C2Co4CuFeSc2 (I4/mmm, #139) / PBEsol (remark: without LO-TO splitting) / highest zone-center phonon 723 cm-1
GaLa3Mg2 (P-3m1, #164), on the lattice of La3In2Ga / r2SCAN (remark: without LO-TO splitting) / highest zone-center phonon 208 cm-1
Bi3Fe2Pd2SbZr4 (C2, #5) / r2SCAN+rVV10 / electron effective mass 0.89 m_e
Co3NPt (Pm-3m, #221) / LDA (remark: doubtful: it includes the strain energy of another functional's geometry) / formation energy -0.13 eV/atom
NbW (Fd-3m, #227) / r2SCAN / lowest optical phonon at the zone centre (negative if imaginary) 171.1 cm⁻¹
cinnabar-type cadmium telluride, -0.5% uniaxial strain along [1-100] / r2SCAN / energy relative to the unstrained cell 0.110 meV/atom / uniaxial stress, positive in tension -0.223 GPa
magnesium orthotitanate (P-3m1, #164) / PBEsol / lowest optical phonon at the zone centre (negative if imaginary) 89.91 cm⁻¹
Ag2GeHgSe4 (I-4, #82) / MACE-MPA-0 (machine-learned potential) / volume 27.7 Å³/atom
BiCsF6Rb2 (R3, #146) / PBEsol / elastic constant C13 17.22 GPa / elastic constant C33 23.23 GPa / elastic constant C44 10.50 GPa / Poisson's ratio (Hill average) 0.331 / longitudinal speed of sound in a polycrystal 2.788 km/s / transverse speed of sound in a polycrystal 1.401 km/s
LaRhSi3 (I4mm, #107) / r2SCAN-L / formation energy -0.77 eV/atom
HSbSi (P3m1, #156) / PBEsol+D3(BJ) (remark: doubtful: it relaxed to a cell whose proportions differ from the given one's by over 8%) / calculated smallest direct gap 1.958 eV
tellurium disulfide (C2, #5) / OFR2 / calculated smallest direct gap 1.571 eV
Cs2Ag2TiTe4 (C222) / MS2 (remark: doubtful: it includes the strain energy of another functional's geometry) / formation energy -0.76 eV/atom
Ba2FeInO6 (Fm-3m, #225) / MACE-MPA-0 (machine-learned potential) (remark: not the ground state) / bulk modulus 111 GPa
Ga2MnS2Se2 (P1, #1) / SevenNet-l3i5 (machine-learned potential) / bulk modulus 38 GPa
AsIn4PSb2 (R3m, #160), at 1.5 GPa / r2SCAN / volume 30.2 Å³/atom